First-principles data

Formula; Case; Functional; Remark; s contribution to the local spin moment in the PAW sphere [electrons]; α minus β p-electron population in the atom's PAW sphere [electrons]
low-density a-InGaZnO₄ model with ρ = 5.24 g·cm⁻³; "O atom (neighbours Ga at 1.82 Å (which has 3 O), Zn at 1.86 Å (3 O), In at 2.26 Å (5 O); 2.61 Å from the defect) at an O vacancy (charge +1; the missing O was bonded to 2 Ga and 2 Zn; nearest metals Ga at 1.7 Å, Ga at 1.9 Å, Zn at 2.5 Å, Zn at 3.3 Å and Zn at 3.7 Å)"; HSE06 on r2SCAN geometries; "a learned potential made the glass; this form is never the stable one in HSE06"; 0.004; 0.055